DFT results

## B8 Fe1 Mo1 (C2/m, monoclinic), under uniaxial strain of -2.25% in the [010] direction
PBE results
longest B–X distance (X = first-shell neighbor): 2.035 Å
mean strain normal to the load axis: 0.398 %

## Al1 B1 N2 (Pmmn, orthorhombic), under 6 GPa
rev-vdW-DF2 results
longest B–X distance (X = first-shell neighbor): 1.535 Å
volume change: -8.742 %